DFT results

Sr2ZrTiO6 [P4mm, no. 99] by MACE-MPA-0 (machine-learned potential) → energy relative to the Amm2 phase 7.90 meV per atom
BaCaZr2O6 [Imm2, no. 44] by r²SCAN+rVV10 (remark: doubtful: it includes the strain energy of another functional's geometry) → energy relative to the Amm2 phase -36.15 meV per atom